DFT results

Q: What does DFT (PBEsol) give for ordered Sn0.5Ge2.5N4 (F-43m, #216) (ε_biax = +1.6% in the (001) plane)?
A: The lowest optical-branch frequency at the BZ center (negative for an imaginary mode) is 136.2 cm-1, the direction-averaged lattice contribution to the thermal conductivity at 300 K is 25.82 W/(m·K), the κ_ph(300 K) perpendicular to the c axis is 24.68 W/(m·K), the lattice contribution to the c-axis thermal conductivity at 300 K is 28.12 W/(m·K) and the directionally averaged lattice thermal conductivity at 300 K without isotope scattering is 26.97 W/(m·K).

Q: What does DFT (PBEsol) give for BeCdHgTe3 (Cm, #8) (remark: without LO-TO splitting)?
A: The top zone-centre optical mode is 443 cm-1.